Computed values

Ba3LaTi4O12 (P4/mmm) by BEEF-vdW => DOS near E_F (about ±0.4 eV) 0.202 states/eV per atom
Sc2Se (No. 194), Cl_{Se} defect, substitution level 1/8 by hybrid DFT (HSE06) => ΔE_sub 0.37 eV
Y2IrSi2, (100) film, about 13 Å thick (on the ordered crystal's own axes), with Lu for the outermost Y by DFT (r2SCAN) => DOS near E_F (about ±0.2 eV) 0.556 states/eV per atom
MgCuP (P4/nmm), (001) surface, 12.2 Å film by LAK => electron affinity 2.34 eV
EuZnSbF (No. 129) by DFT (r2SCAN) => net magnetic moment μ 1.74 μ_B/atom
SnGe3Te4 (R3m), Hg substituting for Ge, 1 in 12 by hybrid DFT (HSE06) => calculated energy gap between occupied and unoccupied states 0.000 eV
ScMnGe(001) surface (No. 129), slab thickness = 13.4 Å by DFT (r2SCAN) => net magnetic moment μ 0.77 μ_B/atom
Hf3Zn3N (No. 227), Pb_{Hf} defect, substitution level 1/12 by vdW-DF2 (remark: doubtful: it includes the strain energy of another functional's geometry) => ΔE_sub 3.06 eV
MgNbCo2 (Fm-3m), (110) surface, 10.6 Å film by r2SCAN+rVV10 => net magnetic moment μ 0.36 μ_B/atom
Ag2Cu7 (P-31m), (11-20) surface, 9.1 Å film by DFT (r2SCAN) => work function φ 4.49 eV
Hf5ZrC3N3 (Amm2), neutral C-on-N antisite (next to 5 Hf and 1 Zr), 24-atom cell by DFT (r2SCAN) => average nearest-neighbor outward relaxation at the defect site -0.020 angstrom, largest displacement of a host atom 0.027 angstrom
HfMnO4 (P2/c), (010) surface, 15.4 Å film by DFT-PBEsol (remark: not the ground state) => surface energy per unit area 0.95 J/m2
ScZrSe3 (No. 188) by SevenNet-0 (machine-learned potential) => arithmetic mean of the Voigt and Reuss shear moduli 22.52 GPa, E_VRH 53.83 GPa, C11 54.00 GPa, C12 17.17 GPa, C13 10.22 GPa, C33 84.49 GPa
TiNbMo6 (Amm2), neutral Ti-on-Mo antisite (site 4 of 4), 32-atom cell by DFT (r2SCAN) => DOS near E_F (about ±0.4 eV) 0.678 states/eV per atom
VCoNi (No. 44) by DFT (r2SCAN) => density ρ 8.416 g/cc, mean nearest-neighbour (NN) spacing 2.449 angstrom, mean nearest-neighbour (NN) distance of nickel for a coordination number of 12 2.514 angstrom, mean nearest-neighbour (NN) distance of cobalt for a coordination number of 12 2.504 angstrom
MgCd4S3Se2(11-20) surface (No. 160), slab thickness = 8.3 Å by MS0 (remark: doubtful: it includes the strain energy of another functional's geometry) => surface energy per unit area 0.38 J/m2
Ca3YAl8 (No. 156), Sn_{Al} defect (site 3 of 4), substitution level 1/24 by r2SCAN+SOC => DOS near E_F (about ±0.4 eV) 0.487 states/eV per atom
TiTa2 (I4/mmm), (110) surface, 7.0 Å film by TASK => calculated energy band gap 0.00 eV
MgBe2Zn2S5 (R3m), (11-20) surface, 5.5 Å film by DFT (r2SCAN) => surface energy per unit area 0.54 J/m2
V3WCo4Ge4 (Pm) by BLYP => DOS near E_F (about ±0.4 eV) 0.890 states/eV per atom
Sr4HgPb2 (R-3m), K substituting for Sr (7-fold site), 1 in 16 by DFT (r2SCAN) => cell length a 5.726 angstrom, cell length c 28.04 angstrom, mean dopant–neighbour distance over the 7 closest atoms 3.578 angstrom, relative change in mean atomic volume 0.513 %
CuP4(010) surface (No. 14), slab thickness = 4.8 Å by r2SCAN+D3(BJ)-ATM => surface energy per unit area 1.02 J/m2
ordered HgSe0.5Te0.5(100) surface (No. 115), slab thickness = 20.2 Å by DFT (LDA) (remark: doubtful: it includes the strain energy of another functional's geometry) => surface energy per unit area 0.27 J/m2
Mg5Pd4In4 (P-1), neutral B interstitial, 26-atom cell, from the pure elements by optB88-vdW (remark: doubtful: it includes the strain energy of another functional's geometry) => E_form 2.30 eV